{"formula": "sulfur–mercury neutral-atom pair in isolation", "case": "lowest electronic state found", "xc": "scalar-relativistic r2SCAN", "highest occupied orbital energy (0.3 Å apart) [eV]": -3.69, "highest occupied orbital energy (0.35 Å apart) [eV]": -3.35, "highest occupied orbital energy (0.4 Å apart) [eV]": -3.03, "highest occupied orbital energy (0.45 Å apart) [eV]": -2.81, "highest occupied orbital energy (0.5 Å apart) [eV]": -2.63, "highest occupied orbital energy (0.6 Å apart) [eV]": -2.57}
{"formula": "Cs4Au7Sn2", "sg": "R-3m, #166", "case": "r2SCAN structure", "xc": "r2SCAN with spin–orbit coupling + Boltzmann transport with a constant mean free path", "remark": "the same calculation in r2SCAN missed its lab check; a component's sign depends on the scattering that is assumed", "ordinary weak-field Hall coefficient at 295 K (negative if electron-like) (field along a) [×10⁻¹⁰ m³/C]": -0.392, "ordinary weak-field Hall coefficient at 295 K (negative if electron-like) (field along c) [×10⁻¹⁰ m³/C]": -39.8, "ordinary weak-field Hall coefficient at 295 K (negative if electron-like) (averaged over directions) [×10⁻¹⁰ m³/C]": -13.5}
{"formula": "vacuum-separated Hf0.5Zr0.5O2 (011) slab containing 8 cation planes and constructed from the non-centrosymmetric orthorhombic structure (space group Pca2_1)", "case": "polar axis c, Hf and Zr in alternate planes, with 1 × (F⁻ added on the positive face and H⁺ added on the negative face) per 37 Å² cell", "xc": "one-shot HSE06 on r2SCAN+rVV10 orbitals and geometries", "remark": "not checked against measurements; sensitive to the arrangement of H; the k-mesh can miss a band edge", "ionisation energy (polarization's positive face) [eV]": 9.03, "ionisation energy (polarization's negative face) [eV]": 6.55, "electron affinity (polarization's positive face) [eV]": 3.85, "electron affinity (polarization's negative face) [eV]": 1.37, "theoretical band gap (counting any surface states) [eV]": 5.18}
{"formula": "gas-phase dissociative ionization e⁻ + AlF3(NCMe) → AlF2(NCMe)⁺ + F + 2 e⁻", "case": "NCMe: acetonitrile", "xc": "ωB97M-V//ωB97X-D3(BJ)", "remark": "not checked against measurements", "thermochemical threshold energy at 0 K [eV]": 12.89}
{"formula": "perovskite (SrTiO3)_4 cell with 1 Sr missing and W occupying 1 of the Ti positions", "case": "lowest arrangement found, stress-free, space group P1", "xc": "r2SCAN+rVV10", "remark": "not checked against measurements", "largest displacement of O from its ideal site [Å]": 0.30}
{"formula": "bare Cu(111) vs. a-Ta2O5 (4.7 OH/nm²)", "case": "initial uptake of HfCl4 after the inhibitor 3-hexyne (100 Pa; a layer with a one-molecule gap in each cell wherever it stays), precursor at 10 Pa", "xc": "transition-state theory on optB88-vdW//r2SCAN+rVV10 (no better than guessing on published processes)", "remark": "r2SCAN+rVV10 missed its lab check on sticking probabilities; first steps on ideal surfaces, not a film's selectivity; one patch of a glass that a learned potential made; the limits are for a further step that takes 1 s or no time; the slab has a lower form; this approach missed its lab check on selectivity; uptake on Ta2O5 may be too high", "lower limit of log10 of the uptake rate on Cu(111) over that on Ta2O5 (150 °C)": -8.1, "lower limit of log10 of the uptake rate on Cu(111) over that on Ta2O5 (250 °C)": -9.6, "lower limit of log10 of the uptake rate on Cu(111) over that on Ta2O5 (350 °C)": -10.6, "upper limit of log10 of the uptake rate on Cu(111) over that on Ta2O5 (150 °C)": 0.0, "upper limit of log10 of the uptake rate on Cu(111) over that on Ta2O5 (250 °C)": 0.0, "upper limit of log10 of the uptake rate on Cu(111) over that on Ta2O5 (350 °C)": 0.0}
{"formula": "gas-phase dissociative ionization e⁻ + ZnMe(OMe) → Zn(OMe) + CH3⁺ + 2 e⁻", "xc": "PBE0-D3(BJ)//ωB97X-D3(BJ)", "remark": "not checked against measurements", "thermochemical threshold energy at 0 K [eV]": 13.11}
{"formula": "surface reaction SiHI2* → SiI2* + H* on the Ni-terminated δ-Ni2Si(100) surface (axes b < a < c)", "xc": "r2SCAN+rVV10//rev-vdW-DF2", "remark": "the same calculation in rev-vdW-DF2 missed its lab check", "activation barrier from the adsorbed reactant [eV]": 0.54}
{"formula": "4H-SiC", "case": "C–O complex (C_Si–O_C), 4H polytype, charge 0, Cs symmetry, atom: the defect's O, with 3 Si as neighbours", "xc": "r2SCAN meta-GGA", "on-site force constant (stiffest axis, with all other atoms held) [eV/Å²]": 15.3, "on-site force constant (middle axis, with all other atoms held) [eV/Å²]": 15.0, "on-site force constant (softest axis, with all other atoms held) [eV/Å²]": 9.50}
{"formula": "CH2C(O)CHN(CH2)CH2O(a) → CH2N(CH2)CHC(CH2)O(a) + O(a) on the Cu(111) facet", "xc": "optB88-vdW//rev-vdW-DF2", "remark": "the same calculation in rev-vdW-DF2 missed its lab check", "activation barrier from the adsorbed reactant [eV]": 0.62}
{"formula": "gaseous InMe3", "case": "name: trimethylindium (TMIn)", "xc": "PBE0-D3(BJ)//ωB97X-D3(BJ)", "remark": "not checked against measurements", "vertical ionization energy [eV]": 8.84, "adiabatic ionization energy [eV]": 7.90, "adiabatic electron affinity [eV]": 0.24, "anion vertical detachment energy [eV]": 0.96}
{"formula": "[CrF2(H2O)3] dissolved in water", "case": "square pyramidal, quintet", "xc": "ωB97M-V/SMD//B3LYP-D4 with no outer waters", "Wiberg bond order from Cr to F": 0.37, "lowest Wiberg bond order from Cr to water": 0.10, "highest Wiberg bond order from Cr to water": 0.24}